Simulation summary

DFT (PBEsol) gives Co diffusion along the (11-23)[1-100] symmetric tilt grain boundary in hcp Ru (remark: the same calculation in r2SCAN missed its lab check) an energy change on segregation from the lowest-energy site in bulk Ru (negative if energetically favourable) of -0.25 eV.